DFT results

| Crystal | Space group | Theory | Result |
|---|---|---|---|
| Mg2TaNbN4 | P2/m, monoclinic | DFT-r2SCAN | shortest Ta–N bond length 2.15 Å; shortest Nb–N bond length 2.18 Å; shortest Mg–N bond length 2.19 Å |
| TaVC | P3m1, trigonal | DFT-r2SCAN | shortest V–C bond length 2.05 Å; shortest Ta–C bond length 2.17 Å |
| Fe7Ti5O18 | P1, triclinic | r²SCAN+U | shortest Ti–O bond length 1.86 Å; shortest Fe–O bond length 1.94 Å |
| Pd6Ge2Si | P-62m | DFT-r2SCAN | shortest Pd–Si bond length 2.44 Å; shortest Pd–Ge bond length 2.49 Å |
| AgAl4Te7 | Pmn2_1, orthorhombic | r²SCAN+rVV10 | shortest Al–Te bond length 2.60 Å; shortest Ag–Te bond length 2.70 Å |
| MnAl2 | Pnma, orthorhombic | DFT-r2SCAN | shortest Mn–Al bond length 2.60 Å |
| Tl4PaNp3O12 | R-3, rhombohedral | r²SCAN+U | shortest Np–O bond length 2.01 Å; shortest Pa–O bond length 2.18 Å; shortest Tl–O bond length 3.05 Å |
| BaLa2Co | P-3m1, trigonal | DFT-r2SCAN | shortest La–Co bond length 2.78 Å; NN Ba–Ba separation 4.15 Å |